Compound & Functional & Remark & Result \\
\hline
vanadium on Ti's site in free-standing monolayer TiS3 & HSE06 hybrid DFT & a hybrid suits the metal reservoir poorly; a lower bound, as the guest's own compounds aren't counted; not checked against measurements & defect formation energy in the neutral charge state, Ti-rich limit, bulk bcc V as the V reservoir 1.15 eV; defect formation energy in the neutral charge state, S-rich limit, bulk bcc V as the V reservoir -3.34 eV \\
substitutional In on the Se site in freestanding 1T-PtSe2 monolayer & rev-vdW-DF2 & depends on the cell's size; a lower bound, as the guest's own compounds aren't counted; not checked against measurements & Pt-rich formation energy for charge state q = 0, with indium supplied from solid In 1.13 eV; Se-rich formation energy for charge state q = 0, with indium supplied from solid In 1.57 eV \\
CH3 substituting for Se in freestanding monolayer 2H-MoSe2 & HSE06 hybrid DFT & the same atoms are lower as another defect; a lower bound, as the guest's own compounds aren't counted; not checked against measurements & neutral-defect formation energy (molybdenum-rich, C from graphite, H from gaseous H2) 1.72 eV; neutral-defect formation energy (selenium-rich, C from graphite, H from gaseous H2) 2.87 eV \\
free-standing 2H-MoS2 monolayer with Pb at the Mo site & r²SCAN+rVV10 & the same atoms are lower as another defect; not checked against measurements & neutral-state formation energy (reference phases: FCC Pb, BCC Mo) 6.75 eV \\
vanadium on Mo's site beside O on Te's site in free-standing monolayer 2H-MoTe2 & r²SCAN+rVV10 & not checked against measurements & formation energy when neutral (from bcc V, O2 gas, bcc Mo and solid Te) -2.07 eV \\
F_ad on the S-terminated surface of free-standing monolayer WSSe (Janus 2H) & rev-vdW-DF2 & not checked against measurements & formation enthalpy of the neutral defect with respect to F2(g) -0.56 eV \\
Pb on Ga's site in free-standing monolayer GaSe & r²SCAN+rVV10 & a lower bound, as the guest's own compounds aren't counted; not checked against measurements & E_form of the neutral defect, Ga-rich, Pb reference: fcc bulk 1.91 eV; E_form of the neutral defect, Se-rich, Pb reference: fcc bulk 0.65 eV \\
W adatom on freestanding monolayer 2H-WSe2 under 4% biaxial tensile strain & rev-vdW-DF2 & the adatom has sunk in, nearly as a split interstitial; the same atoms are lower as another defect; not checked against measurements & neutral-state formation energy with body-centred cubic tungsten as the reference phase 5.13 eV; E_f (q = 0, W-rich) 5.13 eV; E_f (q = 0, Se-rich) 6.49 eV \\
an adatom of Ni on free-standing monolayer GeSe (puckered) & HSE06 hybrid DFT & the same atoms are lower as another defect; a hybrid suits the metal reservoir poorly; not checked against measurements & uncharged-defect formation energy (μ_Ni from bulk fcc Ni) 1.08 eV \\
Pb substituting for Ga in free-standing monolayer GaS & HSE06 hybrid DFT & not checked against measurements & formation energy when neutral, from fcc Pb and solid Ga 2.39 eV \\
substitutional Sb on the Hf site in freestanding 1T-HfS2 monolayer & r²SCAN+rVV10 & not checked against measurements & formation energy when neutral (from solid Sb and hcp Hf) 5.23 eV \\
NO on Se's site in free-standing monolayer InSe & rev-vdW-DF2 & not checked against measurements & formation energy when neutral (from N2 gas, O2 gas and solid Se) 1.02 eV \\
molybdenum occupying one tungsten site in a single layer of 2H-WS2 in vacuum with both in-plane lattice constants expanded by 2% & r²SCAN+rVV10 & a lower bound, as the guest's own compounds aren't counted; not checked against measurements & defect formation energy in the neutral charge state, W-rich limit, bulk bcc Mo as the Mo reservoir -0.26 eV; defect formation energy in the neutral charge state, S-rich limit, bulk bcc Mo as the Mo reservoir -2.77 eV \\
fluorine substituting for selenium in a free-standing black-phosphorus-like puckered SnSe monolayer & r²SCAN+rVV10 & a lower bound, as the guest's own compounds aren't counted; not checked against measurements & neutral defect formation energy (Sn-rich, F from F2 gas) -2.17 eV; neutral defect formation energy (Se-rich, F from F2 gas) -1.52 eV \\
Cr on W's site in free-standing monolayer 2H-WTe2 & HSE06 hybrid DFT & a hybrid suits the metal reservoir poorly; not checked against measurements & neutral formation energy with elemental references body-centred cubic chromium and tungsten 0.41 eV \\
silicon adatom on free-standing single-layer 1T-SnS2 & r²SCAN+rVV10 & depends on the cell's size; the same atoms are lower as another defect; not checked against measurements & formation energy when neutral (from diamond-structure Si) 1.88 eV \\